DFT results

Compound	Symmetry	System	Theory	Result
Fe-Co compound Fe$_{2}$Co	P$\bar{3}$m1	-	DFT-r2SCAN	signed spin polarisation of the current (majority +, minority −) 81 %; smallest unscreened plasma frequency for any polarisation direction 5.88 eV; highest Drude plasma frequency along any direction 6.10 eV; ρλ product 12.3 10⁻¹⁶ Ω m²; ρ$_{0λ}$ along the optimal transport axis 11.7 10⁻¹⁶ Ω m²; ρλ along the worst axis 13.6 10⁻¹⁶ Ω m²
lithium nickel gallium oxide (LiNi$_{8}$Ga$_{3}$O$_{16}$)	P$\bar{4}$m2	(001) surface	DFT-r2SCAN	adsorption energy of OH calculated with the r²SCAN functional 0.97 eV; adsorption energy of OOH calculated with the r²SCAN functional 3.76 eV; r²SCAN relative adsorption energy ΔΔE_ads(OH − OOH) -2.79 eV